First-principles data

DD-RSH-CAM with spin-orbit coupling run on RbBiSe2 in R-3m, no. 166 finished: offset of the lowest direct gap above the band gap calculated with DD-RSH-CAM = 0.36 eV
DD-RSH-CAM with spin-orbit coupling run on (SeCl3)(SO3Cl) in R-3, no. 148 finished: offset of the lowest direct gap above the band gap calculated with DD-RSH-CAM = 0.02 eV
DD-RSH-CAM with spin-orbit coupling run on CdAl3P3Se in P3m1, no. 156 finished: offset of the lowest direct gap above the band gap calculated with DD-RSH-CAM = 0.40 eV
DD-RSH-CAM with spin-orbit coupling run on Ba2NBr in R-3m finished: offset of the lowest direct gap above the band gap calculated with DD-RSH-CAM = 0.00 eV
DD-RSH-CAM with spin-orbit coupling run on K2As in R-3m, no. 166 finished: offset of the lowest direct gap above the band gap calculated with DD-RSH-CAM = 0.15 eV
DD-RSH-CAM run on LiSO3F in C2/m, no. 12 finished: offset of the lowest direct gap above the band gap calculated with DD-RSH-CAM = 0.00 eV
DD-RSH-CAM with spin-orbit coupling run on NaGeB3 in Cm, no. 8 finished: offset of the lowest direct gap above the band gap calculated with DD-RSH-CAM = 0.38 eV
DD-RSH-CAM with spin-orbit coupling run on ordered ZnTe0.75S0.25 in I-42m, no. 121 finished: offset of the lowest direct gap above the band gap calculated with DD-RSH-CAM = 0.00 eV
DD-RSH-CAM with spin-orbit coupling run on RaBaSiS4 in Pnma, no. 62 finished: offset of the lowest direct gap above the band gap calculated with DD-RSH-CAM = 0.02 eV
DD-RSH-CAM with spin-orbit coupling run on Cs2CaThO4 in Pnnm finished: offset of the lowest direct gap above the band gap calculated with DD-RSH-CAM = 0.07 eV
DD-RSH-CAM with spin-orbit coupling run on NaInS2 in R-3m, no. 166 finished: offset of the lowest direct gap above the band gap calculated with DD-RSH-CAM = 0.23 eV
DD-RSH-CAM run on NaBeP in P-6m2, no. 187 finished: offset of the lowest direct gap above the band gap calculated with DD-RSH-CAM = 1.16 eV
DD-RSH-CAM with spin-orbit coupling run on Li4GeO4 in Cmcm finished: offset of the lowest direct gap above the band gap calculated with DD-RSH-CAM = 0.00 eV
DD-RSH-CAM with spin-orbit coupling run on chalcopyrite-type ZnSiP2 finished: offset of the lowest direct gap above the band gap calculated with DD-RSH-CAM = 0.00 eV
DD-RSH-CAM with spin-orbit coupling run on half-Heusler HfIrSb finished: offset of the lowest direct gap above the band gap calculated with DD-RSH-CAM = 0.00 eV
DD-RSH-CAM with spin-orbit coupling run on tetragonal TlInTe2 in I4/mcm, no. 140 finished: offset of the lowest direct gap above the band gap calculated with DD-RSH-CAM = 0.02 eV